Computed values

GGA-PBE predicts that ordered Cd0.5Hg0.25Zn0.25Te in P3m1, no. 156 has a ΔE_f of -0.4 eV atom⁻¹.

GGA-PBE gives Pb2AlNbO6 in Pmm2, no. 25 a computed minimum direct band gap of 1.361 eV.